DFT results

* ordered InSb₀.₅P₀.₅ (Cm, #8): r2SCAN+D4+SOC (remark: doubtful: it includes the strain energy of another functional's geometry) mixing energy relative to InSb and InP in the P63mc structure 53.70 meV per atom